Computed values

crystal & space group & measured & functional & result \\
\hline
Be4GeO6 & C222 & - & a learned potential, on a structure that the potential relaxed and DFT didn't & equilibrium volume V$_0$ from ML force field relaxation only (no DFT relaxation) 8.08 Å³/atom; ΔE$_f$ with both energy and relaxation from an ML potential instead of DFT -2.755 eV atom⁻¹; ML-potential decomposition energy (negative if stable, structure relaxed by the potential and not by DFT) 88 meV/atom \\
cupric sulfide (CuS) & P6$_3$/mmc, hexagonal & CuS (hexagonal, P63/mmc): formation enthalpy = -53 kJ/mol & GGA-PBE & formation energy per atom 0.0 eV atom⁻¹ \\
NbCo$_2$Pt & I4/mmm, tetragonal & - & r²SCAN & V/N 14 Å³/atom \\
magnesite (MgCO3) & R-3c & - & GW (G₀W₀@r2SCAN) & computed band-gap energy 9.1 eV \\